Computed values

interstitial C at the θ-CuAl2 (101)[010] symmetric tilt grain boundary, solute coverage 4.34 atoms/nm² | LAK + Landauer transport (remark: the same calculation in r2SCAN missed its lab check on pure metals' clean boundaries; a lower structure of the clean boundary exists) | solute-induced increase in specific grain boundary resistance 0.473 fΩ m² | RA 1.15 fΩ m² | mean electron reflection probability 52.4 % | ballistic Landauer conductance per unit area 0.4552 ×10¹⁵ S/m²
interstitially dissolved H at the Σ3 (112)[1-10] symmetric tilt grain boundary in CsCl-type NiAl, solute coverage 1.24 atoms/nm² | r2SCAN + Landauer transport (remark: this method missed its lab check on pure metals' clean boundaries) | solute-induced increase in specific grain boundary resistance 0.010 fΩ m² | RA 0.300 fΩ m² | mean electron reflection probability 23.9 % | ballistic Landauer conductance per unit area 0.7972 ×10¹⁵ S/m²